compound, space group, case, theory, remark, result
triclinic Mg3Al2Pb10S15, No. 1, two solute atoms near each other, PBEsol, -, computed energy of the lowest unoccupied state relative to the highest occupied state 0.000 eV
triclinic Ag2CuAsO4, No. 1, "Au replacing Ag (Au_Ag) (8-fold site), on 1 of 10 sublattice sites", SG4, -, computed energy of the lowest unoccupied state relative to the highest occupied state 0.066 eV
monoclinic Nb4AsP3, No. 6, "neutral vacant P site (Va_P) (site 3 of 6), cell size N_atoms = 32", HSE06, -, computed energy of the lowest unoccupied state relative to the highest occupied state 0.000 eV
Ga5Al3As7Sb, Pm, "neutral As vacancy (site 4 of 7), 32-atom cell", HSE06, -, computed energy of the lowest unoccupied state relative to the highest occupied state 0.000 eV
orthorhombic Mg2Cd2ZnS5, No. 44, "As replacing S (As_S) (site 5 of 5), on 1 of 15 sublattice sites", DD-r2SCANH, -, computed energy of the lowest unoccupied state relative to the highest occupied state 1.610 eV; net spin magnetization integrated over the cell 1 μ_B; largest local spin magnetic moment μ_spin 0.401 μ_B
K5PtAuO2, P4/mmm, "neutral H interstitial, 36-atom cell", r²SCAN, -, computed energy of the lowest unoccupied state relative to the highest occupied state 0.000 eV
rhombohedral MgSc2MoO6, No. 146, "neutral Sc self-interstitial (Sc_i), cell size N_atoms = 40", WC, -, computed energy of the lowest unoccupied state relative to the highest occupied state 0.000 eV
monoclinic AgS2, No. 9, "Cl replacing S (Cl_S) (site 3 of 4), on 1 of 32 sublattice sites", HSE06, -, computed energy of the lowest unoccupied state relative to the highest occupied state 1.260 eV; net spin magnetization integrated over the cell 1 μ_B; largest local spin magnetic moment μ_spin 0.286 μ_B
Sn5Ge4Si7, Pm, "Al substituting for Ge (site 2 of 4), 25% Al", HSE06, -, computed energy of the lowest unoccupied state relative to the highest occupied state 0.000 eV
monoclinic Li4Ti5O12, No. 15, "Ga replacing Ti (Ga_Ti) (site 1 of 3), on 1 of 10 sublattice sites", DD-r2SCANH, -, computed energy of the lowest unoccupied state relative to the highest occupied state 3.428 eV; net spin magnetization integrated over the cell 1 μ_B; largest local spin magnetic moment μ_spin 0.736 μ_B
tetragonal SnGe5Si2, No. 82, "In replacing Sn (In_Sn), 20% In substitution", GFN1-xTB (tight binding), -, computed energy of the lowest unoccupied state relative to the highest occupied state 0.000 eV
orthorhombic In6P2AsSb3, No. 25, -, SCAN+rVV10, -, computed energy of the lowest unoccupied state relative to the highest occupied state 0.000 eV
orthorhombic Mg2InSbN4, No. 31, "Na replacing Mg (Na_Mg), on 1 of 16 sublattice sites", HSE06, -, computed energy of the lowest unoccupied state relative to the highest occupied state 1.231 eV; net spin magnetization integrated over the cell 1 μ_B; largest local spin magnetic moment μ_spin 0.689 μ_B
γ-Ba4Ta2O9, No. 176, "Hf replacing Ba (Hf_Ba) (site 2 of 3), on 1 of 8 sublattice sites", LDA, -, computed energy of the lowest unoccupied state relative to the highest occupied state 0.000 eV
β-copper(II) orthovanadate, -, "Ga replacing Cu (Ga_Cu) (site 1 of 2), on 1 of 6 sublattice sites", HSE06, not the ground state, computed energy of the lowest unoccupied state relative to the highest occupied state 0.000 eV; net spin magnetization integrated over the cell 4 μ_B; largest local spin magnetic moment μ_spin 0.673 μ_B
K3AlO3, C2/m, "Cd substituting for Al, 1 in 4", DD-r2SCANH, -, computed energy of the lowest unoccupied state relative to the highest occupied state 4.032 eV; net spin magnetization integrated over the cell 1 μ_B; largest local spin magnetic moment μ_spin 0.529 μ_B
HfZrS3Te, P2/m, "neutral Hf vacancy (12-fold site), 24-atom cell", rVV10, -, computed energy of the lowest unoccupied state relative to the highest occupied state 0.000 eV
cubic magnesium orthosilicate, No. 227, "Co replacing Mg (Co_Mg), on 1 of 16 sublattice sites", DD-RSH-CAM, -, computed energy of the lowest unoccupied state relative to the highest occupied state 0.000 eV; net spin magnetization integrated over the cell 3 μ_B; largest local spin magnetic moment μ_spin 2.791 μ_B
trigonal YTlGeBr6, No. 149, "neutral Tl self-interstitial (Tl_i), cell size N_atoms = 27", HISS, doubtful, computed energy of the lowest unoccupied state relative to the highest occupied state 0.567 eV
orthorhombic RbAlS2, No. 40, "P replacing S (P_S) (5-fold site), on 1 of 16 sublattice sites", HISS, -, computed energy of the lowest unoccupied state relative to the highest occupied state 2.503 eV; net spin magnetization integrated over the cell 1 μ_B; largest local spin magnetic moment μ_spin 0.457 μ_B
monoclinic Cd2Sn3ZnO6, No. 8, "neutral Cd on the Sn site (Cd_Sn) (site 3 of 3), cell size N_atoms = 24", r2SCAN0, -, computed energy of the lowest unoccupied state relative to the highest occupied state 1.255 eV
triclinic Sn3Ge3Se2Te4, No. 1, "neutral H interstitial (H_i), cell size N_atoms = 24", r²SCAN, -, computed energy of the lowest unoccupied state relative to the highest occupied state 0.000 eV
orthorhombic Cd4SSe3, No. 25, "Bi replacing Cd (Bi_Cd) (next to 1 S and 3 Se), on 1 of 16 sublattice sites", r2SCAN+SOC, -, computed energy of the lowest unoccupied state relative to the highest occupied state 0.000 eV
monoclinic TaNb5P6, No. 5, "Si replacing P (Si_P) (site 1 of 4), on 1 of 18 sublattice sites", HSE06, -, computed energy of the lowest unoccupied state relative to the highest occupied state 0.000 eV
wurtzite-stannite Cu2HgSiSe4, -, "Nb replacing Si (Nb_Si), on 1 of 4 sublattice sites", HSEsol, -, computed energy of the lowest unoccupied state relative to the highest occupied state 0.651 eV; net spin magnetization integrated over the cell 1 μ_B; largest local spin magnetic moment μ_spin 0.639 μ_B
hexagonal WMoSe4, No. 187, "neutral F interstitial (F_i), cell size N_atoms = 24", rVV10, -, computed energy of the lowest unoccupied state relative to the highest occupied state 0.000 eV
tetragonal calcium squarate, No. 141, "neutral vacant O site (Va_O), cell size N_atoms = 36", PBEsol, -, computed energy of the lowest unoccupied state relative to the highest occupied state 1.350 eV
cubic silver tetracyanoborate, No. 215, "Mo replacing Ag (Mo_Ag), on 1 of 4 sublattice sites", r2SCAN+rVV10, "doubtful: the run may have ended in a false, metastable or unconverged electronic or spin state", computed energy of the lowest unoccupied state relative to the highest occupied state 0.000 eV
trigonal GaAl5N3P3, No. 156, "Sn replacing P (Sn_P) (next to 4 Al), on 1 of 12 sublattice sites", r²SCAN, -, computed energy of the lowest unoccupied state relative to the highest occupied state 0.000 eV
rhombohedral LaGaO3, R-3c, "Er substituting for La, 1 in 6", HSE06, -, computed energy of the lowest unoccupied state relative to the highest occupied state 5.364 eV; net spin magnetization integrated over the cell 3 μ_B; largest local spin magnetic moment μ_spin 2.967 μ_B
double perovskite MgLa2GeO6, -, "Sr replacing La (Sr_La), on 1 of 6 sublattice sites", PBEsol, -, computed energy of the lowest unoccupied state relative to the highest occupied state 0.000 eV
monoclinic Mg5NiO6, No. 12, "neutral vacant O site (Va_O) (site 1 of 2), cell size N_atoms = 36", HSE06, -, computed energy of the lowest unoccupied state relative to the highest occupied state 2.110 eV; net spin magnetization integrated over the cell 6 μ_B; largest local spin magnetic moment μ_spin 1.698 μ_B